Computed values

Ge(100)-(2×1), with one H on each dimer atom, reaction Ge-H* + GeH4 → Ge-GeH3* + H2, 1.28 nm² cell / r²SCAN+rVV10 (remark: other bonds change too) / H-H separation at the saddle point (bond formed in the reaction): 0.84 Å / Ge-Ge separation at the saddle point (bond formed in the reaction): 3.82 Å / shorter of the two scissile germanium–hydrogen bond distances at the transition state: 2.01 Å / germanium–hydrogen distance in the transition state for the longer of the two such bonds broken in the reaction: 2.15 Å / TS imaginary frequency (lower bound): 451 cm⁻¹ / zero-point energy correction to the transition-state energy relative to the separated reactants: 0.00 eV